Simulation summary

Within r2SCAN+U, tetragonal MnRhO4 [P-421m] (element: H) is found to have a mean binding energy of H in the voids of 1.10 eV per atom, a swelling on filling with H of 5.1 %, a H atoms taken up per formula unit of 1, an energy above rivals once filled with H of 39 meV per atom and a mean binding energy of the H that fills it of 1.10 eV.
rhombohedral Hf5Mn3Ir2 [R-3m] (element: H) was studied in DFT (r2SCAN), where its mean binding energy of H in the voids equals 0.48 eV per atom, its swelling on filling with H equals 1.6 %, its H atoms taken up per formula unit equals 1, its energy above rivals once filled with H equals 71 meV per atom and its size of the change of volume for each H atom added equals 2.5 Å³.
Within DFT (r2SCAN), CaCu5-type LaCu5 (element: H) is found to have a mean binding energy of H in the voids of 0.18 eV per atom, a swelling on filling with H of 8.3 %, a H atoms taken up per formula unit of 3, an energy above rivals once filled with H of 150 meV per atom and a size of the change of volume for each H atom added of 2.6 Å³.
tetragonal LaRhN [P4/mmm] (element: H) was studied in DFT (r2SCAN), where its mean binding energy of H in the voids equals 0.41 eV per atom, its swelling on filling with H equals 3.5 %, its H atoms taken up per formula unit equals 2, its energy above rivals once filled with H equals -44 meV per atom and its volume that each H atom adds equals 1.0 Å³.
Within DFT (r2SCAN), MnV2O7 [C2] (element: H) is found to have a mean binding energy of H in the voids of 0.99 eV per atom, a swelling on filling with H of 17.9 %, a H atoms taken up per formula unit of 2, an energy above rivals once filled with H of 21 meV per atom and a mean binding energy of the H that fills it of 0.99 eV.
Within DFT (r2SCAN), Lu3CuZn2In3 [P-62m] (element: H) is found to have a mean binding energy of H in the voids of 0.29 eV per atom, a swelling on filling with H of 0.3 %, an energy above rivals once filled with H of 49 meV per atom, a size of the change of volume for each H atom added of 0.2 Å³ and a mean binding energy of the H that fills it of 0.29 eV.
Within DFT (r2SCAN), tetragonal Ti2FeCu2 [I4/mmm] (element: H) is found to have a mean binding energy of H in the voids of 0.19 eV per atom, a swelling on filling with H of 8.4 %, a H atoms taken up per formula unit of 2, an energy above rivals once filled with H of 136 meV per atom and a volume that each H atom adds of 2.8 Å³.
cubic HoIn [Pm-3m] (element: H) was studied in DFT (r2SCAN) (remark: 4f levels left out), where its mean binding energy of H in the voids equals 0.02 eV per atom, its swelling on filling with H equals 30.1 %, its energy above rivals once filled with H equals 332 meV per atom, its volume that each H atom adds equals 5.2 Å³ and its mean binding energy of the H that fills it equals 0.02 eV.